First-principles data

DFT (r2SCAN) predicts that the Ba₄SrAu₃ (100) surface [Cc, #9] (terminated by Ba over Au and, on the other side, terminated by Sr over Au) has a mean surface energy γ of 0.39 J/m^2 and an isotropic part of the mean tensile surface stress of 0.1 N/m.
hybrid DFT (HSE06) gives the NaZn(SO₄)F (130) surface [C2/c, #15] (terminated by 2 O over OF, from the bulk band edges) a conduction band minimum below the vacuum level of 1.96 eV.
DFT (r2SCAN) predicts that the CaMnIrGe₂ (001) surface [I-4m2, #119] (terminated by Ca over Ge) has a workfunction of 2.48 eV.
r²SCAN+rVV10 gives the ordered MgTe₀.₅Se₀.₅ (010) surface [Cm, #8] (terminated by Mg₂TeSe over Mg₂TeSe) a surface energy of 0.52 J/m^2.
hybrid DFT (HSE06) gives a substitutional S impurity at the As site in Sr₃SnAs₄ [Pnma, #62] (Wyckoff position 4c at (0.18, 0.25, 0.79)) (remark: further charges may be stable) a (+/0) donor level above the valence band of 1.14 eV and a (+/0) donor level below the conduction band of 0.01 eV.
DFT (r2SCAN) gives the eta-Ti₄Ni₂O (110) surface (terminated by Ni over Ti₃Ni₂O) a workfunction of 3.96 eV.
DFT (r2SCAN) gives the Na₃SbO₃ (310) surface [I-43m, #217] (terminated by Na (out of NaO) over Na (out of NaO), O (out of NaO), O (out of NaO), a half layer of Na₂O₂, Sb (out of NaSb), Na (out of NaO), O (out of NaO) and Sb, from the bulk band edges) a conduction band minimum below the vacuum level of 0.75 eV.
DFT (r2SCAN) predicts that the (02-21) surface of BaGe7P12 [R-3] (ending in half a plane of Ge over P, from the bulk band edges) has a conduction band minimum below the vacuum level of 3.79 eV.